First-principles data

## CaBe2Ge2-type CeNi₂As₂, (100) slab, 6.3 Å thin film
HSE06 hybrid DFT results
workfunction: 4.1 eV

## C40 TiSi₂ (P6₂22), (112̄0) slab, 3.9 Å thin film
GGA-PBEsol results
workfunction: 3.9 eV
experiment: TiSi2 (Fddd): work function 4 eV (approximate mid-value of reported values)

## Hf₂TlC MAX phase, (101̄0) slab, 14.3 Å thin film
GGA-PBEsol results
workfunction: 3.7 eV

## Ag₂Cu₃Al (P2/m), (001) slab, 13.1 Å thin film
HSE06 hybrid DFT results
workfunction: 4.6 eV

## Y₂PdGa₂ (C2/m), (010) slab, 8.6 Å thin film
GGA-PBEsol results
workfunction: 3.7 eV

## CoPt₂Ni (R3̄m), (112̄0) slab, 12.0 Å thin film
GGA-PBEsol results
workfunction: 5.0 eV

## Au₄Cu (I4/mmm), (101) slab, 11.3 Å thin film
r2SCAN meta-GGA results
workfunction: 5.0 eV

## ZrPd5In4 (P4/mmm), (101) surface, 13.0 Å film
HSE06 hybrid DFT results
workfunction: 4.3 eV

## CaCu₄Zn₂ (I4/mmm), (101) slab, 3.9 Å thin film
HSE12s results
remark: doubtful
workfunction: 4.1 eV

## IrB (P-6m2), (11-20) surface, 4.5 Å film
r2SCAN+SOC results
workfunction: 5.4 eV

## Mg2Y3Sc, (101) film, about 14 Å thick ({301} on the underlying tetragonal axes), with Ca for the outermost Mg
HSE06 hybrid DFT results
workfunction: 3.1 eV

## Mg₅HfAu₆ (C2/m), (100) slab, 7.0 Å thin film
HISS results
workfunction: 4.1 eV

## NbSn₂S₆, 2D form
optB88-vdW results
workfunction: 6.0 eV

## ZrCoSi (Pnma), (001) slab, 7.0 Å thin film
SG4 results
workfunction: 3.3 eV

## Zr5TiC6 (C2/m), (100) surface, 6.9 Å film
GGA-PBEsol results
workfunction: 3.7 eV

## NbPt₂ (I4/mmm), (110) slab, 9.6 Å thin film
HISS results
workfunction: 5.0 eV

## Y₃Se₂ (R3̄c), (101̄1) slab, 8.5 Å thin film
r2SCAN+D3(BJ)-ATM results
workfunction: 3.0 eV

## Ta₁₁Nb (Cmmm), (010) slab, 20.9 Å thin film
rev-vdW-DF2 results
workfunction: 5.1 eV

## Mg₅Sb (Cmmm), (100) slab, 6.6 Å thin film
GGA-PBEsol results
workfunction: 3.8 eV

## Ru₂CuAl₃ (P4/mmm), (101) slab, 11.4 Å thin film
SOGGA results
workfunction: 3.9 eV

## AsP, Zn substituting for As in a sheet, 1 in 16
GGA-PBEsol results
remark: doubtful: a missing or small moment may come from starting with too little spin, or none
workfunction: 5.4 eV

## Sc₂HfB₆ (P6/mmm), (101̄0) slab, 9.4 Å thin film
r2SCAN meta-GGA results
workfunction: 3.7 eV

## BaPd₂Ga (P6₃/mmc), (112̄0) slab, 8.8 Å thin film
GGA-PBEsol results
workfunction: 3.2 eV

## Sc₅ZrRu₆ (Immm), (001) slab, 6.7 Å thin film
r2SCAN meta-GGA results
workfunction: 4.2 eV